DFT results

r2SCAN meta-GGA gives BaSrAu₂Sn in C2 a D(E) averaged from about 0.4 eV below to about 0.4 eV above E_F of 0.328 states/eV per atom, a highest Gamma-point phonon wavenumber of the calculated cell of 121.5 cm⁻¹ and a ΔE_mix vs. Immm Ba₂Au₂Sn and Immm Sr₂Au₂Sn of 10.96 meV atom⁻¹.
r²SCAN+D3(BJ) predicts that V₁₀InGa in C2/m has a D(E) averaged from about 0.4 eV below to about 0.4 eV above E_F of 0.884 states/eV per atom and a ΔE_mix vs. Cmmm V₅In and Cmmm V₅Ga of 10.28 meV atom⁻¹.
r²SCAN+SOC predicts that Ti₄MoV₃C₄ in R3m has a D(E) averaged from about 0.4 eV below to about 0.4 eV above E_F of 0.774 states/eV per atom.
GGA-PBEsol predicts that SrNi₂Si₂N in Fmmm has a D(E) averaged from about 0.4 eV below to about 0.4 eV above E_F of 0.351 states/eV per atom.
GGA-PBEsol predicts that Mn₂Ni₃Cu in P4/mmm (lattice parameters set to Mn₂Pd₃Cu values) has a D(E) averaged from about 0.4 eV below to about 0.4 eV above E_F of 0.986 states/eV per atom, a highest Gamma-point phonon wavenumber of the calculated cell of 187.4 cm⁻¹ and a largest local magnetic moment (spin contribution) of 3.602 Bohr magnetons.
GGA-PBEsol gives Cs₂NbF₄ in I4/mmm a D(E) averaged from about 0.4 eV below to about 0.4 eV above E_F of 0.729 states/eV per atom, a Hill-averaged shear modulus G_H of 9.30 GPa, a VRH Young's modulus of 26.05 GPa, a stiffness matrix element C11 of 99.63 GPa, a stiffness matrix element C12 of 32.41 GPa and a stiffness matrix element C13 of 21.14 GPa.
MS2 gives B1 HfC a D(E) averaged from about 0.4 eV below to about 0.4 eV above E_F of 0.134 states/eV per atom.
r²SCAN+SOC gives GePb10C in P3m1 a D(E) averaged from about 0.4 eV below to about 0.4 eV above E_F of 0.294 states/eV per atom.